Computed values

* amorphous indium gallium zinc oxide (In:Ga:Zn = 2:1:2 in atomic ratio) with interstitial hydrogen, 161-atom sample no. 2, Fermi level at the conduction band minimum, against ½H2: HSE06 (relaxed in HSE06) (remark: a learned potential made the glass; not checked against measurements; includes a lasting rearrangement of the glass) defect formation energy at the lowest-energy site (q = -1, OH beside two trapped electrons) 0.27 eV
* H at an interstitial site in low-density amorphous InGaZnO4, ρ = 4.75 g cm⁻³, 168-atom sample no. 1, Fermi level at the conduction band minimum, against ½H2: HSE06 (relaxed in HSE06) (remark: a learned potential made the glass; not checked against measurements; includes a lasting rearrangement of the glass) defect formation energy at the lowest-energy site (q = -1, OH beside two trapped electrons) -0.41 eV
* amorphous indium gallium zinc oxide (In:Ga:Zn = 3:2:1 in atomic ratio) with interstitial hydrogen, 174-atom sample no. 7, Fermi level at the conduction band minimum, against ½H2: HISS (remark: a learned potential made the glass; not checked against measurements) defect formation energy at the lowest-energy site, q = +1 -0.90 eV, energy of formation at the most favourable site (charge -1, only the hydride included at -1) 0.56 eV, defect formation energy at the lowest-energy site (q = -1, OH beside two trapped electrons) -0.34 eV
* interstitial H in non-crystalline Ga-Zn oxide of metal ratio Ga:Zn = 1:5, 150-atom sample no. 5, Fermi level at the conduction band minimum, against ½H2: HSE06 (remark: a learned potential made the glass; not checked against measurements) defect formation energy at the lowest-energy site, q = +1 -0.82 eV, energy of formation at the most favourable site (charge -1, only the hydride included at -1) 0.51 eV
* amorphous indium gallium zinc oxide (In:Ga:Zn = 1:2:1 in atomic ratio) with interstitial hydrogen, 171-atom sample no. 3, Fermi level at the conduction band minimum, against ½H2: r²SCAN (remark: a learned potential made the glass; not checked against measurements) defect formation energy at the lowest-energy site, q = +1 -1.02 eV, energy of formation at the most favourable site (charge -1, only the hydride included at -1) 0.84 eV
* amorphous indium gallium zinc oxide (In:Ga:Zn = 3:1:1 in atomic ratio) with interstitial hydrogen, 168-atom sample no. 4, Fermi level at the conduction band minimum, against ½H2: HSE06 (remark: a learned potential made the glass; not checked against measurements) defect formation energy at the lowest-energy site, q = +1 -1.12 eV, energy of formation at the most favourable site (charge -1, only the hydride included at -1) 0.97 eV
* oxygen vacancy in amorphous In–Ga–O (In:Ga = 1:5), 180-atom sample no. 5, Fermi level at the conduction band minimum, against ½O2: r²SCAN (remark: a learned potential made the glass; not checked against measurements; corrected for the glass's own relaxation) defect formation energy at the lowest-energy site, q = +2 2.81 eV, defect formation energy at the lowest-energy site, q = 0 2.79 eV
* interstitial H in amorphous In2O3, 180-atom sample no. 2, Fermi level at the conduction band minimum, against ½H2: DD-PBE0 (remark: a learned potential made the glass; not checked against measurements; includes a lasting rearrangement of the glass) defect formation energy at the lowest-energy site (q = -1, OH beside two trapped electrons) 0.32 eV
* interstitial H in amorphous In-Ga-Zn oxide (In:Ga:Zn = 2:1:3), 162-atom sample no. 6, Fermi level at the conduction band minimum, against ½H2: HISS (remark: a learned potential made the glass; not checked against measurements; includes a lasting rearrangement of the glass) defect formation energy at the lowest-energy site (q = -1, OH beside two trapped electrons) 0.30 eV
* amorphous indium gallium zinc oxide (In:Ga:Zn = 10:1:1 in atomic ratio) with interstitial hydrogen, 177-atom sample no. 5, Fermi level at the conduction band minimum, against ½H2: HSE06 (relaxed in HSE06) (remark: a learned potential made the glass; not checked against measurements; includes a lasting rearrangement of the glass) defect formation energy at the lowest-energy site (q = -1, OH beside two trapped electrons) 0.26 eV
* interstitial H in non-crystalline In-Zn oxide of metal ratio In:Zn = 1:1, 162-atom sample no. 7, Fermi level at the conduction band minimum, against ½H2: r²SCAN (remark: a learned potential made the glass; not checked against measurements; the trap may ionise in a larger cell; includes a lasting rearrangement of the glass) defect formation energy at the lowest-energy site (q = -1, OH beside two trapped electrons) 0.64 eV
* vacant O site in amorphous In–Ga–Zn oxide (In:Ga:Zn = 1:3:2), 168-atom sample no. 2, Fermi level at the conduction band minimum, against ½O2: DD-PBE0 (remark: a learned potential made the glass; not checked against measurements) defect formation energy at the lowest-energy site, q = 0 2.73 eV